Compound	Space group	System	Method	Remark	Result
Si(110) slab with H atoms on the remaining surface sites	-	band of the bend of SiH bonded to Ge and two Si (mixed with the bend of SiH bonded to three Si; 2 modes per cell) at the reacting site after the step SiHCl3(g) → SiHCl2* + Cl* (at two bonded surface atoms (bare Ge and bare Ge)), A_cell = 1.3 nm²	DFT-PBEsol	the product may have lower forms	intensity-weighted band center in the harmonic approximation 591 cm-1
zinc-blende GaAs	F-43m	O on As's site next to a vacancy of As, net spin 0 μB at charge +2 and 1 μB at charge +1, in a metastable form at charge +2	HISS	one charge is never the lowest (negative U); such values missed their lab check	luminescence band width at 0 K for capture of an electron by the defect with charge +2 0.12 eV
bare Ta(110)	-	ordered monolayer of the phosphonic acid C4H11O3P (R-PO(OH)2 → RPO3* + H2, R = butyl), 3.72 molecules per nm², 2 per cell	rev-vdW-DF2	not checked against measurements	reaction energy per molecule relative to the uncoated surface and gas-phase molecules (negative = favorable) -4.32 eV; area-normalized reaction energy with respect to the uncoated substrate and the vapor (negative values favorable) -16.1 eV/nm²; work function Φ of the uncoated substrate 4.99 eV
CHOH adsorbed on the MeCp-precovered Rh(211) surface (1.7 MeCp/nm²)	-	lateral cell area: 1.78 nm²	optB88-vdW//rev-vdW-DF2	the same calculation in rev-vdW-DF2 missed its lab check on clean surfaces; the layer has a lower arrangement that the search missed	energy of formation from CH₄(g), H₂O(g) and H₂(g) 0.64 eV
gas-phase reaction IrF₆ + H₂O₂ → Ir(OOH)F₅ + HF	-	-	ωB97X-D3(BJ)	-	r_H–F (new bond in product 2) 0.93 Å; Mayer bond index for the H-F bond formed in the second product 0.97
low-density amorphous SiO₂	-	reaction Si-O + HCl → Si-Cl + H-O of one molecule with one Si-O bond, representative scissile bond of 1.62 Å, attacked Si center 4-fold coordinated by O, departing O 2-fold by Si with a bond angle of 123°	r2SCAN on r2SCAN+rVV10 geometries	not checked against measurements; the glass is a bond-switching model	pre-reactive complex energy relative to the separated reactants (free molecule and empty glass) -0.16 eV
a single Pt adatom at a close-packed step of Ni(100)	-	-	r2SCAN+rVV10	this method missed its lab check on metal adatoms	atomic adsorption energy at the ascending step edge, relative to the free atom (negative if bound) -6.249 eV
rearranged form of bare monoclinic HfO2(001), then modified (added HCl: 0.9 per nm²)	-	recoil ejection of HfCl from the surface, HfCl (bridging ligands included) given a 18.75 eV kick normal to and out of the surface, 5 Hf-O and 1 Cl-Hf bonds to the surface, Hf lying 1.97 Å below the top atom, 1.06 nm² lateral cell, 0 K, one MD run, desorbing fragment = kicked atoms with retained ligands, minus any fragments that broke loose	r2SCAN molecular dynamics	-	m_sph of the departing fragment at t = 112.3 fs 0.00 μ_B; m_sph of the departing fragment at t = 137.8 fs 0.00 μ_B; m_sph of the departing fragment at t = 166.3 fs 0.00 μ_B; m_sph of the departing fragment at t = 200.8 fs 0.00 μ_B; m_sph of the departing fragment at t = 239.8 fs 0.00 μ_B
tetragonal titanium aluminide	P4/mmm	CuAu-type (L1_0), uniaxial-stress compression along [110]	DFT-r2SCAN	past the first instability in r2SCAN	lateral strain normal to both the load axis and [001] at 26% axial compression 3.8 %; lateral strain normal to both the load axis and [001] at 28% axial compression 4.5 %; lateral strain normal to both the load axis and [001] at 30% axial compression 4.6 %
4H-silicon carbide	P6₃mc	complex formed by substitutional Ga on the Si site and substitutional Ti on the Si site, 4H polytype, charge 0, spin 1/2, on the hexagonal site of Si and the quasi-cubic site of Si, about Cs symmetry, nucleus: Si with 4 C at 1.86 to 1.89 Å, 1.86 Å from the atom with the most spin, mean of 2 alike	PBEsol on HSE06 geometries	probably depends on the cell's size; the isotropic part lacks core polarization	²⁹Si isotropic hf coupling (Axx + Ayy + Azz)/3 5.49 MHz; axial component b of the ²⁹Si hyperfine tensor (A∥ = a + 2b) 0.16 MHz
amorphous InGaZnO_x (In/Ga/Zn molar ratio 1/1/2)	-	Ga atom (bonded to 4 O; 3.08 Å from the defect) at interstitial H (charge +1; as a hydroxyl; nearest metals In at 2.7 Å, In at 2.8 Å, Zn at 2.9 Å, Zn at 2.9 Å and Ga at 3.1 Å)	DFT-r2SCAN	not checked against measurements; a learned potential made the glass; without the cell's charged background, about 0.2 eV higher per unit of positive charge; with the core hole its sign may differ	ΔEB(Ga 1s, initial state) with respect to the pristine-film Ga average -0.10 eV; Ga 1s BE shift (initial state only, same atom, defective minus pristine) 0.01 eV
amorphous indium-gallium oxide (1:5 In:Ga)	-	Ga atom (with a share of the trapped electrons; neighbours O at 1.87, 1.91 and 1.96 Å; nearest metal Ga at 2.66 Å; 1.73 Å from the defect) at an O vacancy (charge 0; the missing O was bonded to 1 In and 2 Ga; nearest metals Ga at 1.5 Å, Ga at 1.7 Å, In at 2.2 Å, Ga at 3.5 Å and Ga at 3.6 Å)	DFT-r2SCAN	not checked against measurements; a learned potential made the glass; with the core hole its sign may differ	ΔEB(Ga 1s, initial state) with respect to the pristine-film Ga average 0.17 eV; Ga 1s BE shift (initial state only, same atom, defective minus pristine) 0.28 eV
alpha-aluminum oxide	-	complex formed by substitutional Mg on the Al site and substitutional Zn on the Al site, charge -1, spin 1/2, about C1 symmetry, nucleus: Mg with 6 O at 1.93 to 2.09 Å, part of the defect, 1.98 Å from the atom with the most spin	r2SCAN on HSE06 geometries	HSE06, which gave the structure, may spread the hole too far; the isotropic part lacks core polarization	²⁵Mg Fermi contact term a_iso 1.81 MHz; anisotropic ²⁵Mg hyperfine coupling constant b (A∥ = a + 2b) -0.30 MHz
gas-phase reaction AlH(CH₃)₂ + HBr → AlH(CH₃)Br + CH₄	-	-	CCSD(T)//ωB97X-D3(BJ)	-	heat of reaction ΔH at 298 K -169.5 kJ mol⁻¹
ferroelectric Pca2_1 HfO₂(001) film sandwiched between N-terminated TiN(111) electrodes under short-circuit conditions	-	8 cation layers, rock-salt TiN strained to match the film, abrupt interfaces, single domain, polarization referenced to cubic fluorite	TASK on r2SCAN+rVV10 geometries	the same calculation in HSE06 missed its lab check; an electrode reconstructed	electron Schottky barrier height with polarization pointing away from the interface 3.45 eV; n-type Schottky barrier with polarisation pointing towards the interface 5.49 eV; Φp (P pointing away from the interface) 2.50 eV; hole Schottky barrier height with polarization pointing toward the interface 0.46 eV
Ni2Al3	P-3m1	Mo migration by the vacancy mechanism, on Al's site, paired with a vacancy of Al	PBEsol on r2SCAN geometries	the same calculation in r2SCAN missed its lab check	extrinsic diffusion activation energy (fixed vacancy concentration) 0.75 eV